Simulation summary

formula, symmetry, system, functional, remark, result
C₁₀H₁₂N₂, No. 14, at a pressure of 1.5 GPa, PBEsol+D3(BJ), -, theoretical band gap 3.9 eV
C₆HF₂N₃O₆, No. 5, at a pressure of 1.5 GPa, GW (G₀W₀@r2SCAN), -, theoretical minimum direct band gap 5.884 eV
LiNbIrIn, No. 216, -, DFT-PBEsol, -, formation energy from the elements -0.4 eV per atom
TaCo₆Cu, No. 123, "under uniaxial strain of +3% in the [001] direction, other dimensions fixed", PBEsol+DMFT, -, largest persistent d-electron local moment in the paramagnet 0.977 Bohr magnetons; maximum short-time (τ = 0) d-shell moment 1.653 Bohr magnetons; quasiparticle mass enhancement 2.217
La₄RuAu₃, No. 25, -, DFT-PBEsol, -, cell volume per atom 26 Å³/atom
Al₃PtCu₄, No. 10, -, DFT-r2SCAN, -, cell volume per atom 13 Å³/atom
BaY₂O₂, No. 139, -, SevenNet-l3i5 (machine-learned potential), doubtful: it relaxed to a cell whose proportions differ from the given one's by over 8%, cell volume per atom 28 Å³/atom
ZnBi₂, No. 164, shear strain of +5.4% between the [1-100] and [0001] directions, OFR2, -, ⟨v_F⟩ 7.283 10⁵ m/s